We ran PBEsol on Ba₂Ag₂Cu₂SeS₃ (space group Cm, #8) and found that its average electronic part of the relative permittivity is 8.458 and its zero-frequency electronic refractive index (directional average) is 2.908.